Calculated properties

1. the reaction SiCl2I* → SiCl2* + I* on Si-terminated tetragonal MoSi2(112): rev-vdW-DF2 (remark: this method missed its lab check) activation barrier from the adsorbed reactant 0.12 eV
2. surface reaction SiH3OCH(CH3)2(ads) → SiH2OCH(CH3)2(ads) + H(ads) on C49-TiSi2(021) with Si termination (lattice parameters a < c < b): RPBE//rev-vdW-DF2 (remark: the barrier may be too low, as DFT didn't follow the whole path; the reactant is unbound in this method, so this means little) activation barrier from the adsorbed reactant 0.22 eV
3. surface reaction Al(CH3)2Cl_ads → Al(CH3)2_ads + Cl_ads on single-crystal Mo(110): r2SCAN+rVV10//rev-vdW-DF2 (remark: the same calculation in rev-vdW-DF2 missed its lab check; it probably has a faster way to split) activation barrier from the adsorbed reactant 0.02 eV, energy of the transition state relative to the gas-phase reactant -2.29 eV
4. the reaction Ru(C6H6)(chd)* → Ru(cyclo[CH2CHCHCHCHCH])(C6H6)* + H* on Ru(0001) precovered with 7.5 H per nm², 1.59 nm² cell, chd: 1,3-cyclohexadiene: RPBE//rev-vdW-DF2 (remark: the reactant is unbound in this method, so this means little) activation barrier from the adsorbed reactant 0.86 eV
5. CH2CHCHCHCHCHCC* → CHCHCHCC* + CH2CHCH* on Cu(111): rev-vdW-DF2 (remark: this method missed its lab check) activation barrier from the adsorbed reactant 1.67 eV
6. RhF* dissociation to Rh* and F* on Rh(111) at a preadsorbed B coverage of 23.8 nm⁻², surface cell area 1.01 nm²: r2SCAN+rVV10//rev-vdW-DF2 (remark: the same calculation in rev-vdW-DF2 missed its lab check on clean surfaces' barriers; the surface itself rearranges; a bond is so stretched that an adsorbate may be little more than its pieces; the layer rearranges into a lower form than its reference; the layer has a lower arrangement that the search missed; the saddle has no imaginary mode on a rigid slab; counts from the reactant's rearranged layer; the slab's lower magnetic state isn't used) activation barrier from the adsorbed reactant 0.19 eV
7. reaction SiCH3* → CH3* + Si* on Si-terminated CoSi2(111) precovered with 16.1 Si per nm², surface cell area 1.12 nm²: RPBE//rev-vdW-DF2 activation barrier from the adsorbed reactant 2.08 eV, reverse activation barrier from the separately adsorbed products 2.23 eV, energy of the transition state less that on the clean surface, both relative to the gas 1.13 eV
8. the reaction Al(acac)Cl* → AlCl* + acac* on Al/Co-terminated CoAl(110), acac: acetylacetonate: optB88-vdW//rev-vdW-DF2 (remark: the same calculation in rev-vdW-DF2 missed its lab check; the program warned about an electronic state; DFT didn't follow the whole path) activation barrier from the adsorbed reactant 0.84 eV
9. reaction SiCl2OC(CH3)(CHC(CH3)(O))* → SiClOC(CH3)(CHC(CH3)(O))* + Cl* on Ni/Si-terminated NiSi(010) (axes b < a < c): rev-vdW-DF2 (remark: this method missed its lab check; the top lies below the separated reactants or products) activation barrier from the adsorbed reactant -0.02 eV
10. reaction Al(N(CH3)2)I2* → Al(N(CH3)2)I* + I* on Al-terminated θ-CuAl2(001): optB88-vdW//rev-vdW-DF2 (remark: the same calculation in rev-vdW-DF2 missed its lab check) activation barrier from the adsorbed reactant 0.09 eV, energy of the transition state relative to the gas-phase reactant -2.42 eV
11. Ir(cyclo-C(CHCH3)CHCHCHCH)* → Ir* + cyclo-C(CHCH3)CHCHCHCH* on Ir(211): RPBE//rev-vdW-DF2 (remark: the saddle has no imaginary mode on a rigid slab) activation barrier from the adsorbed reactant 1.21 eV
12. reaction Sc(Me-amd)Cp2* → ScCp2* + Me-amd* on Al/Sc-terminated Al3Sc(111), Me-amd: N,N'-dimethylacetamidinate: r2SCAN+rVV10//rev-vdW-DF2 (remark: the same calculation in rev-vdW-DF2 missed its lab check; only an estimate, as no saddle converged) activation barrier from the adsorbed reactant 0.33 eV, energy of the transition state relative to the gas-phase reactant -0.96 eV
13. the reaction CH3C(C)N* → CH3CC* + N* on Al/Ni-terminated NiAl(110): optB88-vdW//rev-vdW-DF2 (remark: the same calculation in rev-vdW-DF2 missed its lab check) activation barrier from the adsorbed reactant 1.18 eV
14. conversion of adsorbed cyclo[CCCHCHCH] to adsorbed CCHCHCHC on IrAl(110) terminated by both Al and Ir: optB88-vdW//rev-vdW-DF2 (remark: the same calculation in rev-vdW-DF2 missed its lab check; the barrier may be too low, as DFT didn't follow the whole path) activation barrier from the adsorbed reactant 0.81 eV
15. elementary step CH3CCHCCH2* → CH2CCHCCH2* + H* on the Si-terminated (011) surface of PtSi (axes b < a < c): optB88-vdW//rev-vdW-DF2 (remark: the same calculation in rev-vdW-DF2 missed its lab check) activation barrier from the adsorbed reactant 1.67 eV